Calculated properties

DFT (PBEsol) predicts that SnCd₆S₃Se₄ in R3m has a volume of 22 Å³/atom. AM05 predicts that PtAs in P63/mmc has a volume of 17 Å³/atom. r2SCAN meta-GGA predicts that HfWN2 in P-6 (-1.6% biaxial strain in the (10-10) plane) has a volume of 11 Å³/atom. PET-OMat-S (machine-learned potential) gives Ti₂WRu₃Si₃ in Amm2 a volume of 14 Å³/atom. PET-OMAD-S (machine-learned potential) predicts that Al₄Nb₃C₆ in R3̄m has a volume of 11 Å³/atom. r2SCAN meta-GGA gives stannite Cu₂CdSnS₄ in I4̄2m (+1% uniaxial strain along [110]) a volume of 21 Å³/atom. PET-OMat-S+D3(BJ) (machine-learned potential) gives AgLiIn₂Te₄ in Fmm2 a volume of 33 Å³/atom. r2SCAN meta-GGA predicts that MnGaGe in P4/nmm (spins alternating (100) planes) has a volume of 16 Å³/atom.